First-principles data

## zinc-blende GeSi (F$\bar{4}$3m), Al$_\text{i}$ center
hybrid DFT (HSE06) results
remark: this charge state isn't settled
nearest-neighbour Al–Si distance, charge state +2: 2.49 angstrom